compound	functional	remark	result
ZrRu(110)/ilmenite-type CaSnO3(10-14) stack	r2SCAN+rVV10	this method failed a lab check: work of separation	work of separation 2.90 J/m²
In0.5Ga0.5As/In0.4375Al0.5625As on InP(001)	HSE06+SOC	-	electron barrier from the first layer into the second 0.582 eV; hole barrier from the first layer into the second 0.294 eV; calculated first layer's gap 0.652 eV; calculated second layer's gap 1.53 eV